hexagonal Al3P2As (P63mc, no. 186); r2SCAN; minimum optical phonon frequency ω_min at the Γ point (imaginary modes negative): 52.34 1/cm; isotropic average of the lattice thermal conductivity tensor at 300 K: 55.44 W/m·K; in-plane (⊥ c) lattice thermal conductivity at 300 K: 66.15 W/m·K; phonon thermal conductivity along the c-axis at 300 K: 34.01 W/m·K; mean κ_lat of the monoisotopic crystal at T = 300 K: 55.44 W/m·K
orthorhombic Ni5V (Cmmm, no. 65); PBEsol; Debye characteristic temperature from elastic data: 521.9 K